First-principles data

According to PBEsol, AgCuO (Cmme, orthorhombic) has a volume of 14.6 Å3/atom.

According to LDA, Y3Sc5N8 (Cmm2, orthorhombic) has a volume of 12.1 Å3/atom.